## an extra Al atom in amorphous Ni50Ta50, relaxed from the largest voids, mean over sites
DFT (r2SCAN) results
remark: a learned potential made the glass
Bader charge of Al (at the easiest hop's saddle): 1.22 e
Bader volume of Al (at the easiest hop's saddle): 8.5 Å³
magnetic moment of Al (at the easiest hop's saddle): 0.0 μB
distance from Al to its nearest atom (at the easiest hop's saddle): 2.33 Å

## surface reaction CH3C(O)N_ads → CH3CN_ads + O_ads on single-crystal Cu(111)
rev-vdW-DF2 results
remark: not checked against measurements
reaction energy (each species adsorbed separately): 0.88 eV